DFT results

Compound; Space group; System; Method; Result
Zr5Ge4; P63/mcm; -; PBEsol; density of states within about 0.4 eV of the Fermi level 0.523 states/eV per atom
tetragonal Fe2Sr3O4Cl2; #139; neutral Sr vacancy (8-fold site), 33-atom host supercell; PBEsol; "density of states within about 0.4 eV of the Fermi level 0.354 states/eV per atom; spin polarisation near the Fermi level -63.10 %; net spin moment of the cell 20.62 μB; largest spin moment on one atom 2.978 μB"
Zr6Ga2P; P-62m; -; HISS; density of states within about 0.4 eV of the Fermi level 0.582 states/eV per atom
rhombohedral Ti2CSb; #166; neutral O interstitial, 28-atom host supercell; PBEsol; density of states within about 0.4 eV of the Fermi level 0.691 states/eV per atom
W3GeSi5; Fmm2; Bi substituting for Si (next to 1 Ge, 4 Si and 5 W), 1 in 15; rMS-RPBEl; density of states within about 0.4 eV of the Fermi level 0.176 states/eV per atom
tetragonal AlSc2Si2; #127; Ge substitutional on Al, 1 of 6 replaced; r²SCAN+SOC; density of states within about 0.4 eV of the Fermi level 0.397 states/eV per atom
Ba3MgO; Pm-3m; N substituting for O, 1 in 8; TM; density of states within about 0.4 eV of the Fermi level 0.955 states/eV per atom
orthorhombic WY3O7; #20; S substitutional on O (site 2 of 5), 1 of 28 replaced; PBEsol; density of states within about 0.4 eV of the Fermi level 0.073 states/eV per atom